First-principles data

bare W(110), N atom (bonded to 2 C, and to W of the surface) of intact adsorbed 1,2,4-triazole, coverage 0.88 per nm²
functional: PBEsol ΔSCF on r2SCAN+rVV10 geometries
remark: not checked against measurements
core-level N 1s binding-energy shift (relative to N bonded to 2 C in gaseous triazole, after adding the adsorbate-free surface's work function): -1.83 eV

gaseous TiF4(PH3)⁻, doublet, in loosely held pieces, anion of: tetrafluoro(phosphine)titanium
functional: ωB97X-D3(BJ)
shortest Ti-F distance: 1.861 Å
Ti-P distance: 4.271 Å